First-principles data

Within r2SCAN, an O atom (bonded to 2 In and 1 Zn at 1.89 to 2.07 Å) in low-density amorphous InGaZnO₄ (4.75 g/cm³) (undefected host, quenched structure no. 4) (remark: such values missed their lab check; a learned potential made the glass) is found to have a ¹⁷O NMR quadrupolar coupling parameter C_Q of 5.07 MHz and a η (EFG) of 0.39.